Q: What does r2SCAN give for KNaThCl6 (Cm) (remark: doubtful: it includes the strain energy of another functional's geometry)?
A: The formation energy is -2.32 eV per atom.

Q: What does MACE-MPA-0 (machine-learned potential) give for CdZn2STe2 (C222)?
A: The formation energy is -0.37 eV per atom.

Q: What does r2SCAN give for NbGeC2 (P3m1) ((0001) in-plane biaxial strain of +2%)?
A: The strain normal to the (0001) plane is -1.128 %.

Task: estimate the r2SCAN result for Rb2TaSBr5 (I4mm) (remark: doubtful).
Answer: mean electron effective mass 1.34 electron masses

Task: estimate the rVV10 result for C10H10F6IN2P (C2/m) (-1.5% biaxial strain in the (100) plane) (remark: doubtful).
Answer: hole mass (harmonic mean over directions) 1.661 m_e

Q: What does SOGGA give for MnGa2Al6 (P-62c)?
A: The formation energy is -0.04 eV per atom.

Task: estimate the HSE06 result for Pb2LiCuS2F2 (P-4m2) ((001) in-plane biaxial strain of -2.4%).
Answer: lattice constant a 3.878 Å, lattice constant c 9.023 Å, density 7.184 g/cm³, mean distance to the nearest neighbour 2.454 Å, shortest distance from F to its first shell of neighbours 2.506 Å and longest distance from F to its first shell of neighbours 2.742 Å

Q: What does SevenNet-l3i5 (machine-learned potential) give for BaLaAlO4 (I4mm) (remark: doubtful: it relaxed to a cell whose proportions differ from the given one's by over 8%)?
A: The volume is 14.2 Å³ per atom.